{"formula": "La2PtAuGe4", "sg": "#2", "xc": "r²SCAN", "volume [Å³ per atom]": 22}